Simulation summary

Within r²SCAN+D4, the (001) surface of NbTeSe (P21/m) is found to have a WF of 4.84 eV.
Within r²SCAN+rVV10, a neutral O vacancy in Pb2TeO5 (C2/c) (O-rich) is found to have a defect formation enthalpy ΔHf of 2.12 eV.